Computed values

Ir3Li in Imm2, #44, (010) surface orientation, in-plane transport direction orthogonal to [100], no grain boundaries, purely diffuse surface scattering; r²SCAN + a Boltzmann size-effect model (remark: not checked against measurements; its bulk resistivity comes from a calculation that missed its lab check); 295 K resistivity of a 5 nm-thick film: 22.8 μΩ·cm; 295 K resistivity of a 10 nm-thick film: 20.2 μΩ·cm; 295 K resistivity of a 20 nm-thick film: 18.7 μΩ·cm
GaPtSc in Pnma, #62, single-crystalline, specularity parameter p = 0, average over crystal orientations; r²SCAN + spin-orbit coupling + a Boltzmann size-effect model (remark: not checked against measurements; its bulk resistivity comes from a calculation that missed its lab check); 295 K resistivity of a 5 nm-thick film: 53.5 μΩ·cm; 295 K resistivity of a 10 nm-thick film: 44.0 μΩ·cm; 295 K resistivity of a 20 nm-thick film: 39.3 μΩ·cm; 295 K resistivity of a 50 nm-thick film: 36.6 μΩ·cm
Au3Hf in Pmmn, #59, averaged over crystal orientations, single-crystalline, specularity p = 0, a axis shorter than b; r²SCAN + spin-orbit coupling + a Boltzmann size-effect model (remark: not checked against measurements; its bulk resistivity comes from a calculation that missed its lab check); 295 K resistivity of a 5 nm-thick film: 43.7 μΩ·cm; 295 K resistivity of a 10 nm-thick film: 35.0 μΩ·cm; 295 K resistivity of a 20 nm-thick film: 30.6 μΩ·cm; 295 K resistivity of a 50 nm-thick film: 28.1 μΩ·cm
Ni3Sn4 in C2/m, averaged over orientations, single crystal with fully diffuse surfaces; PBEsol + a Boltzmann size-effect model (remark: not checked against measurements; its bulk resistivity comes from a calculation that missed its lab check); 295 K resistivity of a 5 nm-thick film: 30.0 μΩ·cm; 295 K resistivity of a 10 nm-thick film: 22.3 μΩ·cm; 295 K resistivity of a 20 nm-thick film: 18.1 μΩ·cm; 295 K resistivity of a 50 nm-thick film: 15.6 μΩ·cm
InNi2Lu2 in Cmmm, #65, top-surface normal (010), J in the surface plane, J ⊥ [001], single crystal, p = 0, b > a setting; r²SCAN + a Boltzmann size-effect model (remark: not checked against measurements; its bulk resistivity comes from a calculation that missed its lab check); 295 K resistivity of a 5 nm-thick film: 14.6 μΩ·cm; 295 K resistivity of a 10 nm-thick film: 12.3 μΩ·cm; 295 K resistivity of a 20 nm-thick film: 11.2 μΩ·cm
LuAlSi in Cmcm, averaged over orientations, single crystal with fully diffuse surfaces; r²SCAN + spin-orbit coupling + a Boltzmann size-effect model (remark: not checked against measurements; its bulk resistivity comes from a calculation that missed its lab check); 295 K resistivity of a 5 nm-thick film: 38.2 μΩ·cm; 295 K resistivity of a 10 nm-thick film: 27.9 μΩ·cm; 295 K resistivity of a 20 nm-thick film: 22.3 μΩ·cm; 295 K resistivity of a 50 nm-thick film: 18.9 μΩ·cm
CdPt2Ca2 in Immm, #71, (011) surface orientation, in-plane transport direction orthogonal to [100], no grain boundaries, purely diffuse surface scattering; r²SCAN + a Boltzmann size-effect model (remark: not checked against measurements; its bulk resistivity comes from a calculation that missed its lab check); 295 K resistivity of a 5 nm-thick film: 32.4 μΩ·cm; 295 K resistivity of a 10 nm-thick film: 23.1 μΩ·cm; 295 K resistivity of a 20 nm-thick film: 17.9 μΩ·cm